Compound & Case & Theory & Remark & top of the valence band relative to that in the wurtzite film after aligning at the anion sites [eV] & Conduction-band minimum (CBM) position vs. that of the WZ film, with energies lined up at the anions [eV] \\
\hline
layered hexagonal GaN alloyed with Gd (16.7% of the cation sublattice), flat layers imposed & in-plane lattice fixed to that of wurtzite (0001) at -1% biaxial strain, one Ga$_{40}$Gd$_{8}$N$_{48}$ special quasirandom structure & HSE06 on r²SCAN+rVV10 geometries & not checked against measurements; 4f levels left out & 0.20 & -0.12 \\
GaN, layered hexagonal structure, planar layers (constrained) & in-plane lattice fixed to that of wurtzite (0001) at +3% biaxial strain & HSE06 on r²SCAN+rVV10 geometries & not checked against measurements & 0.35 & 0.34 \\
layered hexagonal (held flat) ZnO with Mg on 50% of the cation sites & clamped to the wurtzite phase's (0001) plane at +3% biaxial strain, one quasi-random Zn24Mg24O48 cell & HSE06 on r²SCAN+rVV10 geometries & not checked against measurements & 0.32 & 0.47 \\
magnesium and tantalum co-doped AlN, hexagonal BN-like polymorph with planarity enforced, 25% and 12.5% of cation sites respectively & in-plane lattice fixed to that of wurtzite (0001) at +1% biaxial strain, one Al$_{30}$Mg$_{12}$Ta$_{6}$N$_{48}$ special quasirandom structure & HSE06 on r²SCAN+rVV10 geometries & not checked against measurements & 0.42 & -0.77 \\